formula	symmetry	case	method	remark	result
orthorhombic PbZrO3	Pbam	Mo-on-Zr substitution	HSE	-	nearest-neighbour Mo–O distance, charge state -1 2.10 Å; off-center displacement of Mo (charge state -1) 0.07 Å; nearest-neighbour Mo–O distance, charge state -3 2.07 Å; off-center displacement of Mo (charge state -3) 0.08 Å
orthorhombic MgZnO2	Pmc21	Mo interstitial, alloy with an ordered atomic arrangement	DD-RSH-CAM	the guest may have taken a host atom's site; this charge state isn't settled	nearest-neighbour Mo–O distance, charge state +4 1.80 Å